DFT-PBEsol run on SiSn (space group P63mc) finished: volumetric mass density = 4.527 g/cm3, average distance from each atom to its closest neighbor = 2.592 angstrom, a = 4.226 angstrom, length of lattice vector c = 6.961 angstrom, minimum pair distance r_min around Sn sites = 2.592 angstrom